Calculated properties

- Si–O bond scission in aqueous Si(OH)2F-OSiH3, a molecular model of SiO2, by H2O with the aid of H3PO4, 3 further explicit waters, etchant at 1 mol/L, associative path: DLPNO-CCSD(T)/CBS//B3LYP-D4 plus ωB97M-V/SMD solvation (remark: this method missed its lab check; a structure keeps a stray imaginary mode) Gibbs energy of the third intermediate relative to the separated reactants (adduct, 25 °C) 55.8 kJ/mol
- Si-N cleavage by F⁻(aq) + NH4⁺(aq) in Si(NH2)3-N(SiH3)2 (SiN cluster model), 3 further explicit waters, etchant at 1 mol/L, its parts already together, associative path: LC-ωPBE-D3(BJ)/SMD//B3LYP-D4 (remark: this method missed its lab check) Gibbs energy of the third intermediate relative to the separated reactants (adduct, 25 °C) -16.9 kJ/mol, Gibbs energy of the fourth transition state relative to the separated reactants (Si-N breaks, 25 °C) 58.5 kJ/mol, Gibbs energy of the product complex relative to the separated reactants (25 °C) -37.9 kJ/mol